Computed values

SnPbGeSi [#25], (3,3) superlattice; PBEsol; mean atomic volume 29.0 Å³/atom